LDA+U gives B4 zinc(II) oxide (-2% uniaxial strain along [0001]) an energy relative to the unstrained cell of 2.293 meV/atom.
EAM (force field) gives purple plague (AuAl2) (Fm-3m) a lowest optical phonon at the zone centre (negative if imaginary) of 166.5 cm⁻¹.
PBEsol gives ordered Zn0.5Cd0.5Te (P-4m2) a lowest optical phonon at the zone centre (negative if imaginary) of 44.55 cm⁻¹.
When unstrained MoB2 (hexagonal, P6/mmm) is measured, the resistivity is 45 μΩ cm. When unstrained MoB2 (phase not stated) is measured, the resistivity is 45 μΩ cm (293 K). PBEsol predicts that beta-molybdenum diboride (+1.5% biaxial strain in the (0001) plane) has a resistivity from phonons at 300 K (in the basal plane) of 13.27 μΩ cm, a resistivity from phonons at 300 K (along c) of 6.562 μΩ cm, an electron-phonon coupling constant λ of 0.373 and an electrons' mean free path at 300 K of 9.750 nm.
PBEsol gives CoAgAl2 (Fm-3m) an elastic Debye temperature of 368.3 K.
PET-OMat-S (machine-learned potential) gives AlZrC2 (R-3m) a volume of 11.5 Å³ per atom.
r2SCAN gives K3AuO (Pm-3m) (-1% biaxial strain in the (001) plane) an energy relative to the unstrained cell of 1.221 meV/atom and a mean in-plane stress, positive in tension of -0.577 GPa.
As measured, ZnS (zincblende, F-43m) at ambient pressure has a hole mass of 0.59 m_e (300 K). PBE gives zincblende zinc(II) sulfide (F-43m) (at 2.5 GPa) a hole mass (harmonic mean over directions) of 0.369 m_e.